Computed values

r2SCAN predicts that Gd2Zn2O5 (I-42d) has a crystallographic density Dx of 6.96 g/cm^3, an energy above the lowest-energy combination of other phases of 143 meV atom⁻¹ and a cohesive energy (E_coh) of 5.45 eV/atom.
r2SCAN+rVV10 gives PtHfTeSe6 (P-3m1) a crystallographic density Dx of 7.36 g/cm^3, an energy above the lowest-energy combination of other phases of 22 meV atom⁻¹, a cohesive energy (E_coh) of 4.15 eV/atom and a density of states at the Fermi level of 0.05 per eV per atom.
r2SCAN+rVV10 gives CrFe3As3 (P21/m) a crystallographic density Dx of 6.19 g/cm^3, an energy above the lowest-energy combination of other phases of 147 meV atom⁻¹, a cohesive energy (E_coh) of 4.01 eV/atom and a density of states at the Fermi level of 0.54 per eV per atom.
r2SCAN predicts that CaNi₃Se₄ (C2/m, monoclinic) has a crystallographic density Dx of 5.67 g/cm^3, an energy above the lowest-energy combination of other phases of 159 meV atom⁻¹, a cohesive energy (E_coh) of 3.95 eV/atom and a density of states at the Fermi level of 0.15 per eV per atom.
r2SCAN gives NiCo2S6 (Pbca) a crystallographic density Dx of 4.70 g/cm^3, an energy above the lowest-energy combination of other phases of 8 meV atom⁻¹, a cohesive energy (E_coh) of 3.98 eV/atom and a density of states at the Fermi level of 0.23 per eV per atom.
r2SCAN predicts that Co4GeSi (P3m1) has a crystallographic density Dx of 8.47 g/cm^3, an energy above the lowest-energy combination of other phases of 60 meV atom⁻¹, a cohesive energy (E_coh) of 4.71 eV/atom and a density of states at the Fermi level of 0.57 per eV per atom.
r2SCAN+rVV10 gives LaCr3As3 (P21/m) a crystallographic density Dx of 6.38 g/cm^3, an energy above the lowest-energy combination of other phases of 75 meV atom⁻¹, a cohesive energy (E_coh) of 4.21 eV/atom and a density of states at the Fermi level of 0.31 per eV per atom.
r2SCAN predicts that Ag2HfSiO5 (Pnma) has a crystallographic density Dx of 7.33 g/cm^3, an energy above the lowest-energy combination of other phases of 43 meV atom⁻¹ and a cohesive energy (E_coh) of 5.75 eV/atom.
r2SCAN predicts that PaOs₃B (P-6m2, hexagonal) has a crystallographic density Dx of 17.86 g/cm^3, an energy above the lowest-energy combination of other phases of 277 meV atom⁻¹, a cohesive energy (E_coh) of 7.53 eV/atom and a density of states at the Fermi level of 0.93 per eV per atom.
r2SCAN+rVV10 gives SrInAlO4 (Pnma) a crystallographic density Dx of 4.83 g/cm^3, an energy above the lowest-energy combination of other phases of 52 meV atom⁻¹ and a cohesive energy (E_coh) of 5.60 eV/atom.
r2SCAN gives CaSi₁₀N₁₄ (P3m1, trigonal) a crystallographic density Dx of 3.43 g/cm^3, an energy above the lowest-energy combination of other phases of 238 meV atom⁻¹ and a cohesive energy (E_coh) of 5.71 eV/atom.
r2SCAN gives Ga₂WN₄ (R-3, rhombohedral) a crystallographic density Dx of 6.56 g/cm^3, an energy above the lowest-energy combination of other phases of 90 meV atom⁻¹ and a cohesive energy (E_coh) of 5.17 eV/atom.
r2SCAN+rVV10 predicts that La₂Th₃ (I4/mmm, tetragonal) has a crystallographic density Dx of 9.96 g/cm^3, an energy above the lowest-energy combination of other phases of 46 meV atom⁻¹, a cohesive energy (E_coh) of 5.46 eV/atom and a density of states at the Fermi level of 1.37 per eV per atom.
HSE06 predicts that Ba₄CoFeN₄ (P2₁/m, monoclinic) has a crystallographic density Dx of 5.29 g/cm^3.
r2SCAN predicts that K₂NaCr₃H₁₂ (Pmna, orthorhombic) has a crystallographic density Dx of 2.20 g/cm^3 and a cohesive energy (E_coh) of 2.45 eV/atom.
r2SCAN gives NbW2Mn4B4 (I4/mmm) a crystallographic density Dx of 10.40 g/cm^3, an energy above the lowest-energy combination of other phases of 129 meV atom⁻¹, a cohesive energy (E_coh) of 5.77 eV/atom and a density of states at the Fermi level of 0.49 per eV per atom.